Calculated properties

monoclinic As2GaNa2 (space group C2/m, #12) by r²SCAN => ε2^inter(0.5 eV) 5.6, ε2^inter(0.75 eV) 1.5, ε2^inter(1 eV) 1.6, ε2^inter(1.25 eV) 2.1, ε2^inter(1.5 eV) 3.5, ε2^inter(2 eV) 4.3
trigonal AsTe (space group P-3m1, #164) by r²SCAN+rVV10 => ε2^inter(0.5 eV) 37, ε2^inter(0.75 eV) 52, ε2^inter(1 eV) 68, ε2^inter(1.25 eV) 81, ε2^inter(1.5 eV) 83, ε2^inter(2 eV) 58
orthorhombic AlHfNTi2 (space group Cmcm, #63) by r²SCAN => ε2^inter(0.5 eV) 33, ε2^inter(0.75 eV) 29, ε2^inter(1 eV) 21, ε2^inter(1.25 eV) 19, ε2^inter(1.5 eV) 19, ε2^inter(2 eV) 18
NbNi6Ga (space group P-6m2) by r²SCAN => ε2^inter(3 eV) 22, ε2^inter(5 eV) 8.3